Simulation summary

MgCdSc8Zr2 (space group I4/mmm), +1.6% (110) biaxial strain by PET-OMat-S (machine-learned potential) -> min. optical phonon freq. at Γ (imag. as negative) 64.41 cm-1
AlTlBi2 (space group I-42d) by PBEsol (remark: without LO-TO splitting) -> maximum zone-center phonon frequency (no LO-TO splitting) 273 cm-1
Mo4WRu3 (space group P4/mmm) by r2SCAN+rVV10 (remark: doubtful: it includes the strain energy of another functional's geometry) -> formation enthalpy 0.24 eV atom⁻¹
Sc2AlN3 (space group C2/c) by DD-r2SCANH -> calculated Eg^dir 2.872 eV
Sn3As4 (space group P-43m) by WC -> V/N 27.0 Å^3/atom
Hg2Zn3S2Te3 (space group R3m) by HSE06 -> calculated energy gap 0.18 eV
ScRu6P4 (space group P-6m2) by LAK -> V/N 14.0 Å^3/atom
Zn2Y2Cu2As3P (space group Cm) by r2SCAN -> ⟨dNN⟩ (Zn site, 4-fold coordination) 2.476 angstrom
Ba2SrCaS4 (space group P2/m) by PET-MAD-S 1.6+D3(BJ) (machine-learned potential) -> V/N 28.7 Å^3/atom
Mg6SO3Se2 (space group P1), at 3 GPa by r2SCAN (remark: doubtful: two programs disagree under PBEsol) -> shortest S–neighbor distance in the first coordination shell 2.365 angstrom
HfSn2 (space group I4/mmm) by PBEsol -> DOS near EF (about ±0.2 eV) 0.865 states/eV per atom, average band velocity magnitude at EF 5.111 10⁵ m/s, ħω_p (directional average) 5.800 eV, basal-plane Drude plasma energy ħω_p 5.880 eV, c-axis Drude plasma frequency 5.637 eV, mean ρ0 × λ over crystal directions 9.881 10⁻¹⁶ Ω m²
W2CSi (space group Imm2) by PET-MAD-S 1.6 (machine-learned potential) -> Voigt–Reuss–Hill shear modulus 156.8 GPa, Hill-averaged Young's modulus 394.2 GPa, ν (Hill average) 0.257, longitudinal wave velocity of the polycrystalline aggregate 6.012 km/s, polycrystalline transverse sound velocity 3.437 km/s, ΘD (elastic) 486.6 K
M-type lutetium tantalate (space group C2/c) by r2SCAN+D3(BJ)-ATM -> calculated energy gap 4.62 eV
L12 PtPd3, -2% (001) biaxial strain by MS-B86bl -> V/N 14.6 Å^3/atom
Ba2Cu2STeSe (space group Cm), +2% (001) biaxial strain by r2SCAN -> V/N 26.6 Å^3/atom
NbRhSi (space group F-43m), lattice fixed to that of NbRhGe by WC -> calculated energy gap 0.45 eV